Simulation summary

formula  case  functional  remark  core-level Si 2p3/2 binding-energy shift (relative to Si bonded to N and 3 C in gaseous SiMe3(NEt2)) [eV]
dried amorphous SiO2, with strained, exposed Si and 1.4 free OH per nm²  Si atom (bonded to 3 C and N) of intact adsorbed SiMe3(NEt2), coverage 0.69 per nm²  HSE06 ΔSCF on r²SCAN+rVV10 geometries  not checked against measurements; one small patch, and a learned potential made the glass; the surface is metastable, as it has a lower form  1.48